DFT results

| Formula | System | Theory | Remark | net Bader charge of the boron atom under attack [e] | q_Bader(leaving N) [e] |
|---|---|---|---|---|---|
| amorphous SiBCN with 8% H (modelled as Si28B24N54C8H10) | reaction B-N + H2O → B-OH + H-N of one molecule with one B-N bond, at one 1.51 Å bond picked as typical, with the attacked B bonded to 2 N and 1 C, and the leaving N to 1 B and 2 Si at angles of 124° and 140° to the bond, before the molecule comes | r2SCAN+rVV10 | the glass is a bond-switching model | 2.16 | -2.26 |